Cobalt on the tantalum site (Co_{Ta}) in B-Ta2O5 was studied in DD-RSH-CAM, where its distance from the Co atom to its nearest neighbour, O (charge +6) equals 1.74 Å, its displacement of the Co atom from the lattice site (charge +6) equals 1.12 Å, its distance from the Co atom to its nearest neighbour, O (charge +4) equals 1.74 Å, its displacement of the Co atom from the lattice site (charge +4) equals 0.83 Å, its distance from the Co atom to its nearest neighbour, O (charge +2) equals 1.84 Å and its displacement of the Co atom from the lattice site (charge +2) equals 0.61 Å.